First-principles data

With LDA, we obtain for Ir substituting for Pt in Mg2Sc3Pt3 (P63/mcm) (1 in 12) a DOS within ~0.4 eV of EF of 0.690 states/eV per atom.

With GGA-PBEsol, we obtain for the point defect Tl_Al in AlNi2Ti (No. 194) (1 in every 8 substituted) a DOS within ~0.4 eV of EF of 0.692 states/eV per atom.

Calculations on Ru12RhPd (No. 10) with GGA-PBEsol yield a DOS within ~0.4 eV of EF of 1.074 states/eV per atom, an isotropic shear modulus μ (Hill approximation) of 192.8 GPa, a Young's modulus E in the Hill approximation of 483.1 GPa, a maximum phonon frequency at Γ (simulation cell) of 252.2 cm-1, a mixing enthalpy with respect to R-3m PdRu6 and R-3m RhRu6 of 7.543 meV per atom and a Hill-averaged Poisson ratio of 0.253.

With r²SCAN, we obtain for Pb substituting for As in Ba2As (I4/mmm) (1 in 10) a DOS within ~0.4 eV of EF of 0.470 states/eV per atom.

With HSE06, we obtain for the point defect Zr_Nb in NbSe4 (No. 15) (1 in every 6 substituted) (remark: doubtful: the cells may differ in a second way, such as a distortion that only some of them made, so their differences needn't come from the stated change) a DOS within ~0.4 eV of EF of 0.111 states/eV per atom.

Calculations on 1T-zirconium ditelluride (No. 164) with r2SCAN+rVV10 yield a DOS within ~0.4 eV of EF of 0.250 states/eV per atom.

With r2SCAN+D3(BJ)-ATM, we obtain for the point defect V_Ti^0 in AlTi2C (No. 166) (28 atoms per supercell) a DOS within ~0.4 eV of EF of 0.476 states/eV per atom.

With HSE06, we obtain for Ag3Au13 (No. 38) (remark: doubtful) a DOS within ~0.4 eV of EF of 0.224 states/eV per atom.